Computed values

Zr4PdPtSi4 (zirconium palladium platinum silicide) (space group C2/m) by HSE12 → calculated electronic band gap 0.00 eV
ZrFeRhGa intermetallic (space group F-43m) by MACE-MPA-0 (machine-learned potential) → formation enthalpy -0.52 eV per atom